Computed values

* α-aluminum oxide, iridium substituting for aluminum, charge +1, spin 1/2, about C3 symmetry, nucleus: Ir with 6 O at 1.97 to 1.99 Å, part of the defect and with the most spin: HSE06 hybrid DFT (remark: transition-metal guests' couplings missed their lab check; much of the isotropic part may be the PAW potential's error; the PAW potential made test molecules' isotropic parts too large; the orbital term is left out, and may be large; the isotropic part lacks core polarization; in a test radical the isotropic part was over 25% off the all-electron value) A_iso(¹⁹³Ir) -75.8 MHz
* Ge–Ge oxidation by H2O2(aq) in the Ge(OH)2F-GeH3 cluster model of Ge, multistep oxidation in 1 M etchant with 3 extra explicit solvent waters: ωB97M-V/SMD//B3LYP-D4 (remark: this method missed its lab check; ωB97M-V's barriers for Ge and SiGe are far above those from measured etch rates) gas-phase electronic contribution to ΔG‡ at 25 °C -47.4 kJ/mol, implicit solvation contribution to the free energy barrier at 25 °C 98.6 kJ/mol, ZPE contribution to ΔG‡ at 25 °C 5.8 kJ/mol, thermal enthalpy component of the free energy barrier at 25 °C -4.0 kJ/mol, contribution of the entropy of activation to ΔG‡ at 25 °C (−TΔS‡) 62.7 kJ/mol
* AlN(10-10) (clean surface), F atom (bonded to Al of the surface; the higher in binding energy of 2 such) of reacted MoF6 (split into F4Mo (on Al and N) and 2 × F (on Al)), adsorbed at a surface density of 1.08 × 10¹⁴ per cm²: r2SCAN on r2SCAN+rVV10 geometries (remark: other products may be lower) ground-state q_Bader(F) -0.86 e, Bader charge on F in the core-hole state, including the charge of the hole -0.01 e, Bader electrons gained by the adsorbate upon core-hole creation (overestimates the charge transfer) 0.13
* pristine NiSi(010) in the Pnma setting with b as the smallest lattice parameter, C atom (bonded to H and 2 C) of intact adsorbed CpH, adsorbed at a surface density of 0.89 × 10¹⁴ per cm²: r2SCAN ΔSCF on r2SCAN+rVV10 geometries (remark: not checked against measurements; the thin slab distorts; the surface is metastable, as it has a lower form) core-level C 1s binding-energy shift (relative to C bonded to H and 2 C in gaseous CpH, 1.35 and 1.46 Å from its heavy neighbours, after adding the adsorbate-free surface's work function) -1.59 eV, initial-state part of the C 1s shift (relative to C bonded to H and 2 C in gaseous CpH, 1.35 and 1.46 Å from its heavy neighbours, after adding the adsorbate-free surface's work function) 1.58 eV, final-state (screening) part of the C 1s shift (relative to C bonded to H and 2 C in gaseous CpH, 1.35 and 1.46 Å from its heavy neighbours, after adding the adsorbate-free surface's work function) -3.17 eV
* surface step Co(CH3C(O)CHC(CH2)O)(acac)2* → Co(acac)2* + CH3C(O)CHC(CH2)O* on the Co(0001) surface, acac: acetylacetonate: r2SCAN+rVV10//rev-vdW-DF2 (remark: this method puts whole depositions too far uphill; its magnetic state may differ from rev-vdW-DF2's) energy of reaction with all species adsorbed separately 0.22 eV
* reaction AlH3(N(CH3)3)* → AlH3* + N(CH3)3* on Al-terminated γ-TiAl(110) precovered with 6.6 I per nm², surface cell area 1.37 nm²: harmonic transition-state theory on rev-vdW-DF2 (remark: this method missed its lab check on clean surfaces' barriers; the layer rearranges into a higher form than its reference, and a lower one may exist; it may split as it lands; the surface itself rearranges; may include a further rebuilding of the surface; no saddle, and the path may rise further; may be too fast, as any rise to the separated fragments isn't counted) log10 of the forward rate coefficient in s⁻¹ at 200 °C 3.0, log10 of the forward rate coefficient in s⁻¹ at 300 °C 4.9, log10 of the forward rate coefficient in s⁻¹ at 400 °C 6.3
* reaction Ru(PhEt)(chd)* → Ru(chd)* + PhEt* on Ru(10-15) precovered with 1.2 PhEt per nm², 1.69 nm² cell, PhEt: ethylbenzene, chd: 1,3-cyclohexadiene: harmonic transition-state theory on RPBE//rev-vdW-DF2 (remark: the saddle has no imaginary mode on a rigid slab; may be too fast, as any rise to the separated fragments isn't counted) log10(sr) at 300 °C, with sr the reactive sticking coefficient without blocking by the layer 0.0
* clean a-InGaZnO4 surface, etch step NF3(g) → F (on 2 Zn) + NF2 (on 1 O) (NF3 breaking its N-F bond), 1.16 nm² surface cell: r2SCAN+rVV10 (remark: one patch of a glass that a learned potential made) slab HOMO energy vs. vacuum before the reaction step -7.24 eV, lowest unoccupied level of the slab relative to the vacuum level before reaction -5.32 eV, μ⊥(TS) − μ⊥(initial surface) per cell, positive toward the vacuum 0.23 e Å
* amorphous gallium zinc oxide with an atomic Ga:Zn ratio of 2:1, H atom (neighbours Ga at 1.59 Å (which has 3 O), Zn at 1.92 Å (4 O); nearest O at 2.52 and 2.72 Å) at an O vacancy holding two H (charge +2; as one H on metal and a hydroxyl; the missing O was bonded to 2 Ga and 1 Zn; nearest metals Ga at 1.7 Å, Zn at 2.0 Å, Ga at 2.5 Å, Zn at 2.9 Å and Ga at 3.1 Å): LAK on r2SCAN geometries (remark: such values missed their lab check, which had only other elements; a learned potential made the glass; includes a lasting rearrangement of the glass) ²H quadrupole coupling constant C_Q 0.076 MHz, EFG asymmetry parameter η 0.28
* gas-phase dissociative ionization e⁻ + Nb(NMe2)4 → Nb(NMe2)3 + NMe2⁺ (rearranged) + 2 e⁻: r2SCAN-D4//ωB97X-D3(BJ) (remark: not checked against measurements) thermochemical threshold Eth(0 K) 9.32 eV
* a Si vacancy near the interface of Si3N4 on Si(111), 0.7 Å into the Si from interface 1, at a site bonded to 1 N + 3 Si, Fermi level at the VBM of Si, against Si: HISS (remark: one site in one model; the defect moves or rebonds away from this site; includes a wider rearrangement of the stack; not checked against measurements) formation energy for a defect charge of +2 3.06 eV, formation energy for a defect charge of +1 3.62 eV
* hexagonal Ta5N6 (P6_3/mcm), Co_i migration: optB86b-vdW on r2SCAN geometries (remark: not checked against measurements; a lower path may be missing; may be a little too low, as the path may rely on the cell's periodic images) migration barrier within the (001) plane 3.50 eV, upper bound on the barrier to 3D long-range migration, Em 6.34 eV, formation energy of the highest transition state for Co migration, referenced to bulk Co 6.12 eV
* α-cristobalite SiO2(101) with 4.9 single silanols per nm², reaction O-Ga(NMe2)2* + H2O → O-Ga(NMe2)(OH)* + HNMe2 (co-reactant's ligand exchange; following O-H* + Ga(NMe2)3 → O-Ga(NMe2)2* + HNMe2; the grafted Ga is bonded to one O and one OH of the surface), 1.63 nm² cell: transition-state theory on rev-vdW-DF2//r2SCAN+rVV10 (remark: r2SCAN+rVV10 missed its lab check on barriers; a barrierless path may exist; the products lie above the transition state) log10(k/s⁻¹) from the adsorbed state at 100 °C 10.0, log10(k/s⁻¹) from the adsorbed state at 200 °C 10.6, log10(k/s⁻¹) from the adsorbed state at 300 °C 10.9, log10(k/s⁻¹) from the adsorbed state at 400 °C 11.2
* amorphous In-Ga-Zn oxide (In:Ga:Zn = 5:1:6), O atom (bonded to 2 In and 1 Zn; 2.87 Å from the defect) at an O vacancy holding one H (charge +1; as H on metal; the missing O was bonded to 2 In and 1 Ga; nearest metals Ga at 1.8 Å, In at 2.5 Å, In at 2.5 Å, Zn at 3.2 Å and In at 3.6 Å): r2SCAN meta-GGA (remark: such values missed their lab check; a learned potential made the glass) ¹⁷O NMR quadrupolar coupling parameter C_Q 4.64 MHz, EFG asymmetry parameter η 0.73
* clean AlSb(110) surface, reaction As4(g) → As4* (adsorption of a growth species), 1.61 nm² surface cell: ωB97M-V//r2SCAN+rVV10 (remark: not checked against measurements) E_ads (negative for exothermic adsorption) -0.79 eV
* MoSi2 (I4/mmm), free-standing 2.94 nm thick (110) film, 13 atomic layers, with 5.6 N atoms/nm² adsorbed in an ordered layer on the top face: RPBE on rescaled r2SCAN geometries (remark: this method missed its lab check on elements' work functions) electron work function W, mean of the top and bottom sides 4.39 eV
* amorphous indium gallium oxide with an atomic In:Ga ratio of 1:2, Ga atom (bonded to 5 O; 2.70 Å from the defect) at interstitial H (charge +1; as a hydroxyl; nearest metals Ga at 2.2 Å, Ga at 2.4 Å, Ga at 2.7 Å, Ga at 2.7 Å and Ga at 2.8 Å): LAK on r2SCAN geometries (remark: such values missed their lab check; a learned potential made the glass; includes a lasting rearrangement of the glass) C_Q(⁷¹Ga) 28.9 MHz
* Cl_O in amorphous Ga-Zn oxide (Ga:Zn = 1:1): DD-PBE0 (remark: a learned potential made the glass; not checked against measurements; a lower hop is often missed; one hop doesn't show how mobile it is) standard deviation across sites of the lowest single-hop activation energy of Cl, charge +1 0.57 eV
* RuAl (Pm-3m), Sb on Ru's site, rich limits set by the pure elements or spontaneous vacancies, ignoring other compounds: RPBE on r2SCAN geometries (remark: not checked against measurements; may not be converged with the cell's size) defect formation energy of dissolved Sb, Ru-rich chemical potentials, bulk Sb reference 1.62 eV, defect formation energy of dissolved Sb, Al-rich chemical potentials, bulk Sb reference 0.35 eV
* CH3NH* dissociating to CH3* + NH* on Al/Cu-terminated θ-CuAl2 (101): harmonic transition-state theory on optB88-vdW//rev-vdW-DF2 (remark: the same calculation in rev-vdW-DF2 missed its lab check on barriers) log10 of the forward rate coefficient in s⁻¹ at 200 °C -5.9, log10 of the forward rate coefficient in s⁻¹ at 300 °C -2.4, log10 of the forward rate coefficient in s⁻¹ at 400 °C 0.1, log10(k_rev/s⁻¹) at 300 °C, per site at unit coverages -7.9
* an extra Sb atom in amorphous Ru37Ta37N26, relaxed from the largest voids, mean over sites: r2SCAN meta-GGA (remark: this method missed its lab check; a learned potential made the glass; single hops understate the barrier to diffusion) lowest barrier for a single hop 2.98 eV, transition-state solution energy for the easiest hop, relative to bulk antimony 3.92 eV
* Co_5 cluster on the clean wurtzite ZnO(10-10) surface, lowest-energy geometry found, no chemical reaction with the support: GGA-PBEsol (remark: the same calculation in r2SCAN+rVV10 missed its lab check; rests on an intact structure that is metastable against reacting with the surface) Eb/n relative to isolated adatoms (positive = attractive) 0.95 eV, energy to remove one atom from the cluster as an isolated adatom 1.61 eV, energy per atom above the bulk-metal reference 1.84 eV, Eb = (E_slab + n E_atom − E_cluster/slab)/n 3.98 eV, energy to split into supported clusters of 3 and 2 atoms 1.84 eV
* monoclinic zirconium dioxide, nitrogen substituting for oxygen complexed with silicon substituting for zirconium, charge +2, spin 1/2, on the O site with 3 Zr at a mean 2.09 Å, about C1 symmetry, nucleus: Zr with 6 O at 2.05 to 2.28 Å and 1 N at 2.24 Å, 2.24 Å from the atom with the most spin: r2SCAN on HSE06 geometries ⁹¹Zr quadrupole coupling constant CQ 28.9 MHz, Voronoi atomic spin population ρ -0.010 electrons
* a-Ga2O3, Ga atom (with a share of the trapped electrons; neighbours O at 1.90, 1.94 and 1.96 Å; nearest metal Ga at 2.45 Å; 2.54 Å from the defect) at interstitial H (charge -1; as a hydroxyl; nearest metals Ga at 2.4 Å, Ga at 2.5 Å, Ga at 2.7 Å, Ga at 2.9 Å and Ga at 3.2 Å): r2SCAN meta-GGA (remark: such values missed their lab check; a learned potential made the glass; metals trap two of the electrons; includes a lasting rearrangement of the glass) C_Q(⁷¹Ga) -23.5 MHz, EFG asymmetry parameter η 0.84
* Rh (Fm-3m), Cu-N pair (Cu on Rh's site and interstitial N), 108-site supercell, 4.26 Å apart, sharing 1 host neighbour, N beside 6 Rh: PBEsol on rescaled r2SCAN geometries (remark: not checked against measurements) binding energy Eb (positive values indicate an attractive interaction) 0.035 eV
* gas-phase ligand exchange Ru(MeCp)2 + AlCl3 → Ru(MeCp)Cl + Al(MeCp)Cl2: transition-state theory with Eckart tunneling on r2SCAN-D4//ωB97X-D3(BJ) (remark: not checked against measurements; in ωB97M-V at 300 °C it's limited by the products' separation, so only an upper bound) decadic logarithm of the reaction rate constant in cm³ per molecule per second at 100 °C in the high-pressure limit -39.4, decadic logarithm of the reaction rate constant in cm³ per molecule per second at 200 °C in the high-pressure limit -32.7, decadic logarithm of the reaction rate constant in cm³ per molecule per second at 300 °C in the high-pressure limit -28.3, decadic logarithm of the reaction rate constant in cm³ per molecule per second at 400 °C in the high-pressure limit -25.2
* uncovered hexagonal La2O3(0001), band of the Mo-Cl stretch of Cl bonded to Mo (mixed with the La-O stretch of O bonded to La and Mo; one mode per cell) at the reacting site after the step MoO2Cl2 → MoO2Cl* + Cl*, cell area 1.2 nm²: GGA-PBEsol (remark: the product may have lower forms) average interatomic distance in the bonds that stretch 2.286 Å
* loss of one Cl atom from adsorbed SiCl3OH to the surface, forming SiCl2OH* and Cl*, on Si-terminated Mo5Si3(110): optB88-vdW//rev-vdW-DF2 (remark: the same calculation in rev-vdW-DF2 missed its lab check) ETS − EIS, with the adsorbed reactant as initial state 0.65 eV, saddle-point energy with respect to the gaseous reactant 0.05 eV
* HfO2 (Pca21), C on O's site next to Si on Hf's site, charge +1, spin 1/2, on the O site with 4 Hf at a mean 2.18 Å, about C1 symmetry, nucleus: Si with 3 O at 1.66 to 1.68 Å and 1 C at 1.85 Å, part of the defect, 1.85 Å from the atom with the most spin: PBEsol on HSE06 geometries (remark: the electron may be partly the host's own) Voronoi atomic spin population ρ 0.024 electrons
* ligand-transfer intermediate in the gas-phase reaction HfHI3 + BH3 → HfH2I2 + BH2I, in the singlet state, with the new bonds and those yet to be cleaved: r2SCAN-D4//ωB97X-D3(BJ) (remark: not checked against measurements) 298 K enthalpy referenced to the isolated reactants -104.9 kJ/mol
* bare WC(0001), ending in W, ordered monolayer of the carboxylic acid C11H5F17O2 (R-COOH → RCOO* + ½ H2, R = 1H,1H,2H,2H-perfluorodecyl), areal density 3.42 nm⁻², 1-molecule supercell: rev-vdW-DF2 (remark: this kind of calculation missed its lab check; such changes were mostly too negative; a carboxylate has bent over, and binds through its carbon too) ΔWF upon coating 0.36 eV
* amorphous In-Ga oxide (In:Ga = 1:5), O atom (bonded to 2 In and 1 Ga; 3.83 Å from the defect) at an O vacancy (charge +2; the missing O was bonded to 1 In and 2 Ga; nearest metals Ga at 2.2 Å, Ga at 2.4 Å, Ga at 2.8 Å, Ga at 2.8 Å and In at 2.9 Å): r2SCAN meta-GGA (remark: such values missed their lab check; a learned potential made the glass) ¹⁷O NMR quadrupolar coupling parameter C_Q 5.17 MHz, EFG asymmetry parameter η 0.34